DFT results

We ran r2SCAN on r2SCAN+rVV10 geometries on a surface Cu atom (bonded to 8 Cu, and to Al of the adsorbate; level with the adsorbate-free surface's top heavy atom; one of 3 alike) beside the adsorbed product of the step AlMe3 → AlMe2* + Me* on clean Cu(100) (adsorbate coverage of 0.99 per nm²) (remark: the product may have lower forms) and found that its Bader charge on Cu in the ground state is -0.27 e, its Cu Bader charge (core-hole state, incl. hole charge) is 0.19 e and its CLS_max − CLS_min for Cu 2p3/2 over like atoms (initial state) is 0.12 eV.